DFT results

Compound	Case	Method	Ge–S(leaving group) Wiberg bond index	IAO charge on the central Ge atom [e]	IAO charge q(S) of the leaving atom [e]	WBI of the forming Ge–F bond
the first transition state in the aqueous cleavage of the Ge-S bond of Ge(OH)3-SGeH3 (a cluster model of sulfur-passivated germanium) by HF2⁻	3 further explicit waters, etchant at 1 mol/L, associative path; at this point: Ge-F forms	ωB97M-V/SMD//B3LYP-D4	0.92	1.51	-0.46	0.14